Compound & Space group & System & Functional & Remark & Result \\
\hline
monoclinic P21/c HfO2 & - & film constrained in plane to the (011) net of the polar phase, biaxially strained by -1%, in its own energetically favored orientation & DFT-LDA & not checked against measurements & energy relative to the polar o-phase (Pca2_1) film 17.6 meV per formula unit \\
wurtzite GaN with Be on 8.33% of the cation sites and Zr on 8.33% of the cation sites & - & stress-free, one quasi-random Ga40Be4Zr4N48 cell & r2SCAN meta-GGA & not checked against measurements & cell length a 3.195 Å; c 5.160 Å \\
amorphous InGaZnO4 of low density (5.53 g/cm³) & - & O atom (bonded to 1 In and 2 Ga; 3.79 Å from the defect) at interstitial H (charge +1; as a hydroxyl; nearest metals Ga at 2.4 Å, Ga at 2.6 Å, Zn at 2.6 Å, Zn at 2.9 Å and Ga at 3.0 Å) & LAK on r²SCAN geometries & such values missed their lab check; a learned potential made the glass & NQCC C_Q for ¹⁷O 4.77 MHz \\
rutile-type TiO2 with 2 substitutional Y on the Ti sublattice and 1 vacancy on the O sublattice per 8-formula-unit cell & - & coherent (101) epitaxy on MoO2, most stable of the configurations tested, P1, ideal rutile setting, single-domain state at 0 K, strain held fixed & DFT-LDA & the same calculation in r2SCAN+rVV10 missed its lab check; undoped rutile TiO2 comes out much too soft & out-of-plane differential permittivity averaged over fields from −1 to +1 MV/cm 35.8; induced polarization along the film normal at E = 1 MV/cm (stiffer bias polarity) 3.07 μC/cm²; stored energy density U (E = 1 MV/cm, out of plane, stiffer polarity) 1.52 J/cm³ \\
surface reaction AlH2Br_ads → AlHBr_ads + H_ads on single-crystal Mo(110) & - & - & RPBE//rev-vdW-DF2 & this method puts whole depositions too far uphill; a bond is so stretched that an adsorbate may be little more than its pieces & ΔE_r (each adsorbed species calculated separately) 0.09 eV \\
Pca2_1 ZrO2 (001) slab in vacuum (6 cation layers) & - & polar axis [001], 27 Å² surface cell with 1 × (N substituted for O on the P+ surface, H⁺ adsorbed on the P− surface) & r²SCAN+rVV10 & not checked against measurements; rough, as the bare film leaves this phase & reaction energy ΔE_r of the bare film with NH3, releasing H2O, per pair of charges placed on the faces (negative if exothermic) 2.193 eV \\
gas-phase dissociative electron attachment e⁻ + Mo(CO)4(NMe3) → Mo(CO)3(NMe3)⁻ + CO & - & - & PBE0-D3(BJ)//ωB97X-D3(BJ) & not checked against measurements & thermochemical threshold at 0 K 0.93 eV \\
surface dissociation step C2H4(ad) → 2 CH2(ad) on copper(111) & - & - & harmonic transition-state theory on rev-vdW-DF2 & this method missed its lab check on barriers; the saddle has no imaginary mode on a rigid slab & log10(k_f/s⁻¹) at 200 °C -5.2; log10(k_f/s⁻¹) at 300 °C -2.1; log10(k_f/s⁻¹) at 400 °C 0.1; base-10 logarithm of the per-site reverse rate constant in s⁻¹ at 300 °C and unit coverages 11.4; log10 of the reactive uptake coefficient per gas-surface collision at T = 300 °C -14.3 \\
aluminum on the gallium site with added fluorine near the interface of a-Al2O3 on a-InGaZnO4 & - & 2.2 Å into the a-InGaZnO4 from interface 1 & HISS & one site in one model; a metastable level in HSE06; an unsure charge correction; the same calculation in HSE06 missed its lab check & Fermi level above the amorphous InGaZnO4 VBM at which charge states 0 and -1 have equal formation energy 1.29 eV \\
a-In2O3 & - & H atom (neighbours In at 1.80 Å (which has 4 O); nearest O at 2.85 and 2.94 Å) at an O vacancy holding one H (charge 0; as H on metal; the missing O was bonded to 3 In; nearest metals In at 2.1 Å, In at 2.5 Å, In at 2.5 Å, In at 3.3 Å and In at 3.6 Å) & r2SCAN meta-GGA & a learned potential made the glass; it may ionize in a larger cell; this form is never the stable one in HSE06 & s contribution to the local spin moment in the PAW sphere 0.009 electrons \\
monoclinic (P21/c) ZrO2 with Y on 6.25% of the cation sites and compensating vacancies on 1.56% of the O sites & - & clamped to the polar phase's (001) plane at +3% biaxial strain, in its own lowest orientation, one quasi-random Zr30Y2O63 cell & DFT-LDA & not checked against measurements & tr(ε^S)/3 (static, relative) 19.4; clamped out-of-plane static permittivity, with the long and twofold axes both in the film plane 21.2; mean electronic dielectric constant 5.17; smallest principal component of the clamped static dielectric tensor 16.9; intermediate principal value of the clamped static dielectric tensor 20.0; largest principal static dielectric constant at fixed strain 21.2 \\
F-43m InP containing 6.1×10²⁰ cm⁻³ of Si_P defects (3.12% of P sites) & - & periodically repeated neutral impurity, at the pure host's r2SCAN+rVV10 lattice constants, SOC not included & TASK on r²SCAN geometries & the same calculation in HSE06 missed its lab check & shift of the absorption onset to higher energy on adding as many holes to the rigid bands of the undoped host 0.329 eV; Drude effective mass for an equal density of holes in the rigid bands of the undoped host 0.497 m_e; bare plasma energy for the same number of holes in the rigid bands of the undoped host 1.30 eV \\
C at the Rh(111)/TaN(0001) coincidence interface with N-terminated WC-type TaN & - & Γ = 1/1.00 atoms/nm², 16:13 interface supercell, twisted by 13.9°, TaN lattice strained 1.5% and 1.5% & r2SCAN meta-GGA & not checked against measurements; an idealized interface, with no sites tried inside the TaN; the host has moments that may be an artifact; the fracture surfaces are metastable & energy to move a solute from an interstitial site in bulk Rh to the Rh fracture surface (negative if bound) -0.79 eV \\
zircon-type hafnium silicate & - & V_{Si} defect, charge 0, spin 1, about C1 symmetry, nucleus: Si with 4 O at 1.62 to 1.64 Å, 3.08 Å from the atom with the most spin & r²SCAN on HSE06 geometries & a lower, rearranged state exists; the state is in doubt & spin density integrated over the atom's Voronoi cell 0.000 electrons \\
ion-pair production in the gas phase (e + GaH3(NH3) → GaH2(NH3)⁺ + H⁻ + e) & - & - & CCSD(T)//ωB97X-D3(BJ) & not checked against measurements & thermochemical threshold at 0 K 8.43 eV \\
4H-SiC & P63mc & vacancy of Si, on the quasi-cubic site of Si, net spin 3 μB at charge -1 and 2 μB at charge -2, in a metastable form at charge -1 & DD-r²SCAN & such values missed their lab check & emission linewidth at 0 K for hole capture by the -2 charge state 0.39 eV \\
SiO2 (amorphous) & - & one CH4 molecule, at the TS, bottleneck of one cell, ring = 7 Si + 7 O, d(bottleneck center–nearest atom) = 2.02 Å in the unperturbed host, guest–host d_min = 1.96 Å for H···O & r²SCAN+rVV10 & a learned potential made the glass & net molecular charge (Bader) 0.00 e; maximum intramolecular bond distance 1.086 Å; maximum host-atom displacement 0.80 Å; strain energy E_strain of the host glass 0.76 eV \\
indium gallium oxide (amorphous, 1 In per 5 Ga) & - & Ga atom (bonded to 4 O; 3.65 Å from the defect) at an O vacancy (charge +2; the missing O was bonded to 3 Ga; nearest metals Ga at 2.1 Å, Ga at 2.6 Å, Ga at 2.7 Å, Ga at 3.1 Å and Ga at 3.4 Å) & r2SCAN meta-GGA & such values missed their lab check; a learned potential made the glass; includes a lasting rearrangement of the glass & ⁷¹Ga quadrupole coupling constant (C_Q) -12.1 MHz; asymmetry parameter of the nuclear quadrupole interaction 0.82 \\
β-gallium(III) oxide & - & Fe_{Ga} defect, charge +1, spin 2, on the Ga site with 6 O at a mean 2.00 Å, about C1 symmetry, nucleus: O with 3 Ga at 1.90 to 2.18 Å and 1 Fe at 1.91 Å, 1.91 Å from the atom with the most spin & DD-PBE0 on HSE06 geometries & the ground state is unsure & a_iso(¹⁷O) -4.72 MHz; anisotropic part b of the ¹⁷O hyperfine interaction (A∥ = a_iso + 2b) 2.82 MHz; quadrupolar coupling constant χ of oxygen-17 -3.99 MHz; spin density integrated over the atom's Voronoi cell -0.038 electrons \\
a-InGaZnO (In:Ga:Zn = 2:1:1) & - & O atom (of a hydroxyl; neighbours Zn at 2.05 Å (which has 5 O), Zn at 2.11 Å (5 O), In at 2.23 Å (5 O); H at 0.976 Å; 0.98 Å from the defect) at interstitial H (charge -1; as a hydroxyl; nearest metals Zn at 2.5 Å, Zn at 2.6 Å, Ga at 2.7 Å, In at 2.8 Å and Ga at 3.0 Å) & HSE06 ΔSCF on r²SCAN geometries & a learned potential made the glass; the structure isn't a minimum in HSE06; metals trap two of the electrons, and in HSE06 such forms are almost never as stable as charge +1; includes a lasting rearrangement of the glass; without the cell's charged background, about 0.2 eV higher per unit of positive charge & O 1s XPS binding energy shift vs. the mean over O atoms in the defect-free film 0.97 eV \\
wurtzite gallium nitride & - & Mn_{Ga} defect, charge -1, spin 5/2, about C3v symmetry, nucleus: N with 4 Ga at 1.95 to 1.96 Å, 3.23 Å from the atom with the most spin & HSE06 hybrid DFT & - & ¹⁴N principal hyperfine coupling constant (smallest in magnitude) 0.36 MHz; ¹⁴N A-tensor eigenvalue of intermediate magnitude 0.36 MHz; largest-magnitude principal value of the ¹⁴N hyperfine tensor 0.94 MHz; core spin-polarisation contribution to the ¹⁴N Fermi contact term -0.04 MHz \\
isolated neutral Zr–Rh atom pair & - & lowest state found, E(AB) − E(A) − E(B) & scalar-relativistic CCSD(T) & not checked against measurements; less sure, as one determinant describes the pair poorly & interaction energy at a separation of 2 Å -4.926 eV \\
aqueous half-reaction [Ru(OH)(H2O)5]²⁺ + H⁺ + e⁻ ⇌ [Ru(H2O)6]²⁺ & - & - & r²SCAN-D4/SMD//B3LYP-D4 with 12 explicit outer waters & the method's mean absolute error on like measurements is 0.30 V; a structure keeps a stray imaginary mode & E°_red (vs. SHE) -0.36 V \\
adsorbed magnesium cluster of 5 atoms on graphene & - & most stable structure that is 3D or stands on the surface & r²SCAN+rVV10 & - & r_min(Mg-Mg) within the cluster 2.92 Å; shortest bond length to surface C 2.54 Å; net Bader charge of the cluster 1.08 e; net Hirshfeld spin moment of the cluster 0.8 Bohr magnetons; E_adh, frozen free-cluster reference (positive = bound) 1.07 eV \\